First-principles data

| Formula | Symmetry | Functional | Maximum on-site magnetic moment [Bohr magnetons] | Magnetisation μ_0M [T] | E(lowest non-FM order) − E(FM) [meV per magnetic atom] |
|---|---|---|---|---|---|
| Na2ZnRhO4 | #10 | DFT (r2SCAN) | 0.45 | 0.14 | 4 |